AgInSn (C2/m), ε = +2% along [001], all other strain components zero | GGA-PBEsol | DOS within ~0.2 eV of EF: 0.457 states/eV per atom
NiSi2TiV2 (R-3m) | GGA-PBEsol (remark: doubtful: the average over energy may be far from the value at the Fermi level itself, and can even change the other way) | DOS within ~0.2 eV of EF: 1.084 states/eV per atom
Al2Au2Sn (P3m1), at the lattice parameters of Ga2Au2Sn | OFR2 | DOS within ~0.2 eV of EF: 0.432 states/eV per atom
Sc2Bi2TeSe (P4mm), +1% biaxial strain in the (100) plane | GGA-PBEsol | DOS within ~0.2 eV of EF: 0.165 states/eV per atom | E_strain: 0.938 meV/atom | avg. in-plane stress (+ = tension): 0.730 GPa
Ag3Mo5 (Cmm2) | optB86b-vdW | DOS within ~0.2 eV of EF: 0.730 states/eV per atom
PdV4 (Fmmm), under 8 GPa | r2SCAN+SOC | DOS within ~0.2 eV of EF: 1.134 states/eV per atom
InMgNiPt (F-43m), under 6 GPa | r²SCAN | DOS within ~0.2 eV of EF: 0.480 states/eV per atom | Fermi-surface average of vF: 7.044 10⁵ m/s
GeIr2Ti (Fm-3m) | rSCAN | DOS within ~0.2 eV of EF: 1.557 states/eV per atom | Fermi-surface average of vF: 1.999 10⁵ m/s
CoLa (P63/mmc), ε_biax = +0.5% in the (0001) plane | r²SCAN | DOS within ~0.2 eV of EF: 0.599 states/eV per atom | Fermi-surface average of vF: 4.331 10⁵ m/s | spin polarization around the Fermi energy: 17.48 % | highest spin magnetic moment among all atomic sites: 1.216 μ_B
Ca4Ni4Ga (C2/m) | r²SCAN | DOS within ~0.2 eV of EF: 0.514 states/eV per atom
HgSe2 (Fm-3m), at the lattice parameters of ZnSe2 | rSCAN | DOS within ~0.2 eV of EF: 0.644 states/eV per atom | Fermi-surface average of vF: 7.567 10⁵ m/s
Mn3B4 (Immm) | r²SCAN | DOS within ~0.2 eV of EF: 0.323 states/eV per atom | spin polarization around the Fermi energy: -1.76 % | highest spin magnetic moment among all atomic sites: 2.373 μ_B [experimental value: ordered moment 0.44 μB (powder, for Mn, Mn at 4(g) site, neutron diffraction)]
Ru5Ir (Cmmm), on the lattice of Fe5Ir | N12 | DOS within ~0.2 eV of EF: 1.442 states/eV per atom
HgInSb (C2/m), at the lattice parameters of HgBiSb | r²SCAN | DOS within ~0.2 eV of EF: 0.477 states/eV per atom
PuRh3 (Pm-3m), +3% (110) biaxial strain, out-of-plane dimension fixed | MS-B86bl | DOS within ~0.2 eV of EF: 4.692 states/eV per atom | Fermi-surface average of vF: 0.927 10⁵ m/s | E_strain: 43.36 meV/atom | avg. in-plane stress (+ = tension): 13.39 GPa
PdPt2Si2 (P4/mbm) | LDA | DOS within ~0.2 eV of EF: 0.143 states/eV per atom
Al2Ru (Fm-3m) | SCAN+rVV10 | DOS within ~0.2 eV of EF: 0.381 states/eV per atom | Fermi-surface average of vF: 8.133 10⁵ m/s
BaCoRhSiSn (Imm2), at the lattice parameters of SrRhCoSnSi | GGA-PBEsol | DOS within ~0.2 eV of EF: 0.505 states/eV per atom
GeInP (R3m) | r²SCAN | DOS within ~0.2 eV of EF: 0.290 states/eV per atom | Fermi-surface average of vF: 7.970 10⁵ m/s
TiMo3 (R-3m), -1.5% biaxial strain in the (11-20) plane | GGA-PBEsol | DOS within ~0.2 eV of EF: 0.807 states/eV per atom | Fermi-surface average of vF: 5.281 10⁵ m/s | E_strain: 8.287 meV/atom | avg. in-plane stress (+ = tension): -5.603 GPa
NbWZr (Imma) | GGA-PBEsol | DOS within ~0.2 eV of EF: 1.018 states/eV per atom
C2Si3 (Imma) | GFN1-xTB (tight binding) | DOS within ~0.2 eV of EF: 0.211 states/eV per atom
AuAgPd2In (R3m), on the lattice of AuAgCu2In | LDA (VWN) | DOS within ~0.2 eV of EF: 0.388 states/eV per atom
MgTiAg4 (Cmmm), +1.5% uniaxial strain along [100] | LDA | DOS within ~0.2 eV of EF: 0.513 states/eV per atom